Calculated properties

At the one-shot HSE06 on r2SCAN+rVV10 orbitals and geometries level, a free-standing (-111) film of 2 cation layers cut from monoclinic (P21/c) HfO2 (with 4 × (O replaced by 2 F) on each face per 44 Å² cell) (remark: not checked against measurements; it may have no barrier to the lower form; only metastable) shows a surface energy γ (mean of both faces, relative to the crystal and free HF and H2O at 0 K) of -0.81 J/m2, a ΔE vs. bulk m-phase (P21/c) and free HF and H2O at 0 K of -549.9 meV per cation, a substitution energy per O replaced with 2 F, relative to the clean slab, with HF as reactant and H2O as by-product (negative if exothermic) of -1.296 eV and an ionisation energy change ΔIE from the bare film (bulk band-edge reference, two-face average) of 3.00 eV.